First-principles data

formula & symmetry & case & theory & remark & result & observed \\
\hline
ordered As2Se1.5S1.5 & - & freestanding sheet, uniaxial ε = +2% along the shortest lattice translation & PET-OMAD-S (machine-learned potential) & doubtful: it relaxed to a cell whose proportions differ from the given one's by over 8% & E(ε) − E(0) 0.532 meV atom⁻¹; uniaxial membrane stress (negative in compression) 0.171 N/m & - \\
ordered Mg0.5Hg0.5Se0.5Te0.5 & R3m & - & PBE+D3 & - & V/N 30.2 Å³ per atom & - \\
ordered Na0.75Li0.25S & P3m1 & -2% equibiaxial strain in (0001) & PET-OMat-S (machine-learned potential) & - & E(ε) − E(0) 4.327 meV atom⁻¹; direction-averaged in-plane stress σ_ip (positive for tension) -1.658 GPa & - \\
Ga2PBr & P-6m2 & - & MACE-MPA-0 (machine-learned potential) & doubtful: it includes the strain energy of another functional's geometry & enthalpy of formation -0.28 eV atom⁻¹ & - \\
NaLaZr2O6 & Imm2 & - & DFT (PBEsol) & - & unit-cell parameter a 5.784 Å; lattice parameter b 8.059 Å; unit-cell parameter c 5.732 Å; theoretical density 5.473 g/cm3; avg. NN distance r_NN 2.140 Å; shortest Zr–neighbor distance in the first coordination shell 2.070 Å & - \\
TlGaSeTe & P4mm & external pressure of 6 GPa & DFT (PBEsol) & - & DOS near E_F (about ±0.2 eV) 0.394 states/eV per atom; ⟨v_F⟩ 8.558 10⁵ m/s & - \\
Sr2FeNbO6 & P4/mmm & - & DFT (PBEsol) & - & DOS near E_F (about ±0.2 eV) 0.268 states/eV per atom; spin polarization near the Fermi level -35.59 %; max. atomic spin moment m_s 2.998 μ_B & - \\
SrTiO3 & R3m & - & r2SCAN meta-GGA & - & theoretical VBM–CBM gap 2.31 eV & SrTiO3 (perovskite): band gap = 3.2 eV (n-type anode, band-gap light photon energy) \\
PtRhAl2 & P4/mmm & external pressure of 12 GPa & DFT (PBEsol) & - & theoretical VBM–CBM gap 0.00 eV & - \\
ordered W0.75Mo0.25Se1.5Te0.5 & Pmm2 & uniaxial strain ∥ [001]: +1% & HSE06@PBE & - & theoretical VBM–CBM gap 1.15 eV & - \\
Cu2AuAg & Pmm2 & - & EAM (force field) & without LO-TO splitting & highest optical phonon frequency at Γ 210 cm-1 & - \\
ordered LiCa0.5Sr0.5H3 & P4/mmm & - & DFT (PBE) & doubtful & average electron effective mass 0.45 m_e & - \\
MgZr2O5 & Cmcm & - & MACE-MPA-0 (machine-learned potential) & - & G_VRH 53.40 GPa; Young's modulus (Voigt–Reuss–Hill average) 140.6 GPa; isotropic Poisson ratio (VRH) 0.316; polycrystalline longitudinal sound velocity 6.848 km/s; aggregate shear-wave velocity V_S 3.550 km/s; Debye temperature derived from elastic moduli 490.3 K & - \\
zinc-blende Sn0.5Ge0.5 & - & - & DFT (PBE) & - & energy relative to the I-4m2 phase -138.0 meV atom⁻¹ & - \\
PdS2 & - & freestanding sheet & WC & - & E_vac − E_CBM 4.31 eV & - \\
E-phase TiNiSi & - & -2% equibiaxial strain in (001) & DFT-LDA & - & theoretical VBM–CBM gap 0.00 eV & - \\